Simulation summary

| Crystal | Symmetry | System | Theory | Mean outward NN displacement Δr around the defect [Å] | Largest atomic shift in the host crystal [Å] |
|---|---|---|---|---|---|
| RaCdSbF | P4/nmm | neutral F vacancy, 32-atom cell | r2SCAN | 0.124 | 0.127 |
| Sn2InPd8 | Immm | neutral Sn-site vacancy, 33 atoms/cell | r2SCAN | -0.090 | 0.191 |
| AlCo7 | Fm-3m | neutral Al-site vacancy, 32 atoms/cell | r2SCAN | -0.072 | 0.072 |
| In2CuPd5 | Pbam | neutral Pd-site vacancy (site 3 of 3), 32 atoms/cell | r2SCAN | -0.034 | 0.108 |
| HgCd7S7Se | Cm | neutral Cd-site vacancy (site 2 of 5), 32 atoms/cell | r2SCAN | -0.016 | 0.149 |
| ordered Sn0.0625Ge0.5625Si0.375 | R3m | neutral Ge-site vacancy (site 2 of 9), 48 atoms/cell | r2SCAN | -0.612 | 2.030 |
| Al3Ru4Mo | P4/mmm | neutral Ru-site vacancy, 32 atoms/cell | r2SCAN | -0.048 | 0.064 |
| WPtAl | I-4m2 | neutral Al vacancy (next to 4 Al, 4 Pt and 4 W), 24-atom cell | r2SCAN | -0.035 | 0.173 |
| AlB2N3 | Pm | neutral N-site vacancy (site 2 of 6), 48 atoms/cell | r2SCAN | 0.042 | 0.386 |
| AlAuV4C2 | P-6m2 | neutral C-site vacancy, 32 atoms/cell | r2SCAN | -0.027 | 0.064 |
| SnGe4Se3Te2 | Cm | neutral Se-site vacancy (site 1 of 3), 30 atoms/cell | PBEsol | -0.137 | 0.295 |
| Ga6PtSr | P4/mmm | neutral Pt on the Ga site (5-fold site), 32 atoms/cell | r2SCAN | -0.063 | 0.068 |
| RuSbP | Pmn21 | neutral Ru vacancy, 24-atom cell | r2SCAN | -0.038 | 0.153 |
| Nb2CrMn | P4/mmm | neutral Mn vacancy, 32-atom cell | r2SCAN | -0.046 | 0.046 |
| Tl2Na3Br5 | C2/m | neutral Na-site vacancy (5-fold site), 30 atoms/cell | r2SCAN | 0.136 | 0.238 |
| Ga2InSc2N5 | R-3m | neutral Ga on the In site, 40 atoms/cell | r2SCAN | -0.080 | 0.338 |